Computed values

amorphous solid Ni₃₆Al₂₄C₄₀ (quenched from the liquid, stationary atoms) was studied in LDA + Kubo-Greenwood on PBEsol geometries (remark: the same calculation in r2SCAN missed its lab check on glasses; some light atoms bonded to each other; not fully relaxed; a learned potential made the glass), where its residual electrical resistivity ρ_res equals 281 μΩ·cm.

Within LAK on r2SCAN geometries, an In atom (bonded to 6 O at 2.13 to 2.22 Å) in amorphous In-Ga-Zn oxide (In:Ga:Zn = 3:1:1) (defect-free, quenched sample 7) (remark: such values missed their lab check, which had only other elements; a learned potential made the glass) is found to have a ¹¹⁵In quadrupole coupling C_Q (eQV_zz/h) of -57 MHz.